Computed values

Formula; Symmetry; Theory; Result
Na4NiF6; R-3c; r2SCAN+U; "electron occupation of the 3d subshell per nickel atom 8.2; centre of gravity of the occupied Ni 3d states with respect to the top of the valence band -1.57 eV; electron occupation of the 2p subshell per fluorine atom 5.8; centre of gravity of the occupied F 2p states with respect to the top of the valence band -2.54 eV"
BaAg₂GeSe₂S₂; #5; r2SCAN+rVV10; "mean Bader charge on silver atoms 0.33 e; mean Bader charge on barium atoms 1.51 e; mean Bader charge on germanium atoms 1.24 e; mean Bader charge on selenium atoms -0.78 e; mean Bader charge on sulfur atoms -0.93 e"
Zr₆AgBi₂; #189; DFT (r2SCAN); "interband ε2 at 0.5 eV 31; interband ε2 at 0.75 eV 30; interband ε2 at 1 eV 32; interband ε2 at 1.25 eV 32; interband ε2 at 1.5 eV 28; interband ε2 at 2 eV 22"
C17H19ClN2O; P-1; r2SCAN+rVV10; volume 9.1 Å3/atom
NaAl(CO₃)(OH)₂; #74; DFT (r2SCAN); "electron occupation of the 3p subshell per aluminum atom 0.7; centre of gravity of the occupied Al 3p states with respect to the top of the valence band -4.94 eV; electron occupation of the 1s subshell per hydrogen atom 0.3; centre of gravity of the occupied H 1s states with respect to the top of the valence band -6.32 eV; electron occupation of the 2p subshell per carbon atom 1.4; centre of gravity of the occupied C 2p states with respect to the top of the valence band -5.79 eV"
ZrNiIn2; Cmcm; DFT (r2SCAN); mean interband ε″ (800–2500 nm) 37
Rb₂LiCeI₆; #225; r2SCAN+U shifted to the HSE06 gap; "photon energy hν at the 10 per micron onset of direct absorption 5.83 eV; α at 589 nm (direct transitions only) 0.00 per μm; maximum theoretical PV efficiency for a 0.5-micrometer-thick absorber (direct absorption only) 0.0 %"
Sc₃B₄; #71; DFT (r2SCAN); net magnetic moment μ 0.12 μB/atom
LaCu4Au8; I4/mmm; DFT (r2SCAN); "unscreened Drude plasma energy 4.72 eV; minimum unscreened plasma energy over polarizations 3.98 eV; quasi-static Q_LSPR (−ε1/ε2) at 633 nm 0.82; percentage of solar radiation absorbed by an opaque slab 31 %; luminous transmittance of a 10 nm thick film 33 %; hyperbolic bandwidth 0.00 eV"
Ti₂Ir₂BiAs; #6; DFT (r2SCAN); "mean Ti Bader volume 10.7 Å3; mean Ir Bader volume 23.8 Å3; mean Bi Bader volume 24.3 Å3; mean As Bader volume 19.6 Å3"
SrMgPt; #62; DFT (r2SCAN); heat of formation -0.79 eV per atom
Y₂PdSn₆; #65; DFT (r2SCAN); "lightness in the CIE L*a*b* color space 81; a* coordinate in CIELAB color space 1; color parameter b* 3; CIELAB chroma C* 3"